Computed values

Q: What does GGA-PBE give for rutile VO₂ (100) (6.9 Å film)?
A: The electronic DOS in a window of about ±0.2 eV centered on the Fermi energy is 0.412 states/eV per atom, the degree of spin polarisation around E_F is 95.70 % and the largest atomic spin magnetic moment is 1.486 μ_B.

Task: estimate the r2SCAN meta-GGA result for PbSn₃Ge₄Si₄ [Cm].
Answer: mean Sn–neighbor distance (4 nearest neighbors) 2.670 Å and mean Pb–neighbor distance (4 nearest neighbors) 2.691 Å

Q: What does HSE06 hybrid DFT give for a sheet of TaNbSe2Te2?
A: The calculated band gap is 0.00 eV.

Task: estimate the GGA-PBEsol result for In₄NP₃ (112̄0) [R3m] (6.1 Å film).
Answer: VBM depth below vacuum 4.96 eV

Q: What does GGA-PBEsol give for InSb (110) (4.6 Å film)?
A: The calculated band gap is 1.03 eV.
When bulk InSb (cubic, F-43m) is measured, the band gap is 0.18 eV (300 K).

Task: estimate the DFT-LDA result for Mg₃Pd (111) [Pm3̄m] (7.2 Å film) (remark: doubtful: it includes the strain energy of another functional's geometry).
Answer: E_surf 1.04 J/m^2

Task: estimate the rev-vdW-DF2 result for Sc₄YN₅ (100) [C2/m] (14.1 Å film) (remark: doubtful: it includes the strain energy of another functional's geometry).
Answer: E_surf 3.12 J/m^2

Task: estimate the PBE+D3(BJ) result for a sheet of 1T-TaS₂ (1 layer).
Answer: average nearest-neighbor distance ⟨d_NN⟩ 2.472 Å, vertical height h between the lowest and highest atoms 3.090 Å and lattice constant a 3.343 Å

Task: estimate the r2SCAN meta-GGA result for W₂B [I4/mcm].
Answer: electronic DOS in a window of about ±0.4 eV centered on the Fermi energy 0.502 states/eV per atom

Task: estimate the r2SCAN+rVV10 result for TiZr₂N₃ (001) [I4/mmm] (13.5 Å film) (remark: doubtful: it includes the strain energy of another functional's geometry).
Answer: E_surf 1.55 J/m^2

Q: What does PET-MAD-S 1.6 (machine-learned potential) give for GaIn₂N₂As (112̄0) [P3m1] (3.6 Å film)?
A: The E_surf is 0.31 J/m^2.

Q: What does GGA-PBEsol give for AlScN₂ [I4₁/amd]?
A: The V/N is 9.9 Å³ per atom.